r2SCAN predicts that PdGa₆ [Cmcm] has an enthalpy of formation of -0.1 eV/atom.

r2SCAN predicts that CrPt₁₂Cu₃ [P4/mmm] has an average net Bader charge per Cr atom of 1.22 e, an average net Bader charge per Pt atom of -0.23 e and an average net Bader charge per Cu atom of 0.50 e.

r2SCAN gives GaTiV3Se8 [R3m] a magnetization of 0.25 T.

r2SCAN+rVV10 gives C₁₀H₁₂FeN₆O₂PdS₄ [P1̄] a Bader volume averaged over S sites of 25.9 Å^3.

r2SCAN+U gives Ag₂Mn₃Cl₈ [R3̄m] a magnetic moment of 0.0 μB/atom.

r2SCAN gives BaZrSiO₅ [C2/c] a ΔE(VB1–VB2) of 0.00 eV.

r2SCAN gives Tl₂MnHf₂S₆ [C2/m] an electron density-of-states effective mass of 2.4 m_0, an electron effective density of states (Nc) at 300 K of 9.1e+19 per cm³, a ΔE to next CB (same spin) of 0.02 eV, a hole eff. mass of 2.4 m_0, a m_h* (DOS) of 4.4 m_0 and an effective density of states for holes at T = 300 K of 2.3e+20 per cm³.

r2SCAN predicts that Cu2ZrTe2Se [C2/m] has a Cu 3d PDOS per atom integrated over occupied states of 9.8, a centroid of the occupied Cu 3d PDOS (E_F = 0) of -2.93 eV, a Zr 4d PDOS per atom integrated over occupied states of 2.9, a centroid of the occupied Zr 4d PDOS (E_F = 0) of -3.17 eV, a Te 5s PDOS per atom integrated over occupied states of 1.8 and a centroid of the occupied Te 5s PDOS (E_F = 0) of -11.81 eV.